At the DFT (r2SCAN) level, a neutral $\mathrm{V_{W}}$ center in WTiO$_{4}$ (space group Pnc2) (24 atoms per supercell) (remark: doubtful) shows a D(E) averaged from about 0.4 eV below to about 0.4 eV above E$_{F}$ of 0.287 states/eV per atom.
According to r2SCAN+rVV10, a $\mathrm{Ta_{Nb}}$ center in Nb$_{2}$CP MAX phase (1 in every 16 substituted) has a D(E) averaged from about 0.4 eV below to about 0.4 eV above E$_{F}$ of 0.325 states/eV per atom.
According to PBE+D3(BJ), a $\mathrm{P_{S}}$ center (site 1 of 4) in TaMo$_{3}$S$_{8}$ (space group P-6m2) (1 in every 24 substituted) has a D(E) averaged from about 0.4 eV below to about 0.4 eV above E$_{F}$ of 0.198 states/eV per atom.
According to DFT (r2SCAN), BaTaO3 (space group Pm-3m) has a D(E) averaged from about 0.4 eV below to about 0.4 eV above E$_{F}$ of 0.226 states/eV per atom.
According to r2SCAN+D3(BJ), Li$_{2}$AgP (space group P6$_{3}$/mmc) has a D(E) averaged from about 0.4 eV below to about 0.4 eV above E$_{F}$ of 0.062 states/eV per atom.
According to GFN1-xTB (tight binding), Mo₃ReS₅Se₃ (space group Pm) (remark: doubtful: it relaxed to a cell whose proportions differ from the given one's by over 8%) has a D(E) averaged from about 0.4 eV below to about 0.4 eV above E$_{F}$ of 0.275 states/eV per atom.
At the DFT (PBEsol) level, a $\mathrm{Ni_{Li}}$ center in Li$_{6}$CoCl$_{8}$ (space group I4/mmm) (1 in every 12 substituted) (remark: doubtful) shows a D(E) averaged from about 0.4 eV below to about 0.4 eV above E$_{F}$ of 0.326 states/eV per atom and a spin polarization ratio near the Fermi energy of -99.17 %.
According to DFT (PBEsol), CoNi3Si8 (space group Cmmm) has a D(E) averaged from about 0.4 eV below to about 0.4 eV above E$_{F}$ of 0.208 states/eV per atom.